{"compound": "Cu4Ag2PdIn3Sn2", "space_group": "Pm", "system": "+3% uniaxial strain along [001], other dimensions held", "method": "PET-MAD-S 1.6 (machine-learned potential)", "strain energy per atom [meV atom⁻¹]": 5.326, "uniaxial stress (+ tensile, − compressive) [GPa]": 2.868}
{"compound": "GaSb3S3Te3", "space_group": "Pm", "system": "-1.5% uniaxial strain along [010]", "method": "r2SCAN+D3(BJ)", "strain energy per atom [meV atom⁻¹]": 1.677, "uniaxial stress (+ tensile, − compressive) [GPa]": -1.289}
{"compound": "YScInN3", "space_group": "Imm2", "system": "+1.5% uniaxial strain along [001], other dimensions held", "method": "PET-OMat-S (machine-learned potential)", "strain energy per atom [meV atom⁻¹]": 2.688, "uniaxial stress (+ tensile, − compressive) [GPa]": 4.340}
{"compound": "Ti3Si5C8", "space_group": "P3m1", "system": "+2% biaxial strain in the (11-20) plane", "method": "MACE-MPA-0 (machine-learned potential)", "strain energy per atom [meV atom⁻¹]": 8.667, "average of the two in-plane principal stresses (tension taken as positive) [GPa]": 5.913}